Sn₃AlAu₂Ag₁₀ in Pmm2, #25 (pair in the close arrangement) was studied in r2SCAN, where its d_min(Au–Au) equals 2.873 Å.
Within r2SCAN, Ca6Mg3Cu10Au2Ga9 in C2 (middle pair) is found to have a d_min(Au–Au) of 4.227 Å.
Sn₄AuAg₁₁ in Pm, #6 (pair in the close arrangement) was studied in r2SCAN, where its d_min(Au–Au) equals 3.114 Å.
Within r2SCAN, Au₂Pd₁₆Mg₉Ca₉Si₁₈ in C2/m, #12 (distant pair) is found to have a d_min(Au–Au) of 4.653 Å.
Within HSE06, AuY₇O₁₂ in P1, #1 (middle dopant pair) is found to have a d_min(Au–Au) of 4.003 Å.
AuPd₅Mg₂Ca₄As₈ in P4̄2m, #111 (distant pair) was studied in r2SCAN, where its d_min(Au–Au) equals 6.053 Å.
Within r2SCAN, Au₂Al₁₀Mn in P1, #1 (pair in the close arrangement) is found to have a d_min(Au–Au) of 2.997 Å.